DFT results

Calculations on the (100) In2AlN2As surface (Imm2) (3.7 Å thick film) with DFT (r2SCAN) yield a ⟨dNN⟩ of 1.979 Å, an extent of the slab's atomic coordinates along the surface normal of 4.108 Å and a minimum interatomic distance of 1.781 Å.
With DFT (r2SCAN), we obtain for the (11-20) surface of Sc2In2S (R-3m) (3.5 Å film) a ⟨dNN⟩ of 2.626 Å, an extent of the slab's atomic coordinates along the surface normal of 2.171 Å and a minimum interatomic distance of 2.486 Å.
Calculations on the (100) surface of Nb3Al8 (C2/m) (4.6 Å film) with DFT (r2SCAN) yield a ⟨dNN⟩ of 2.660 Å, an extent of the slab's atomic coordinates along the surface normal of 3.620 Å and a minimum interatomic distance of 2.586 Å.
With DFT (r2SCAN), we obtain for the (10-11) Ca5Pb3 surface (P63/mcm) (10.4 Å thick film) a ⟨dNN⟩ of 3.163 Å, an extent of the slab's atomic coordinates along the surface normal of 9.112 Å and a minimum interatomic distance of 3.020 Å.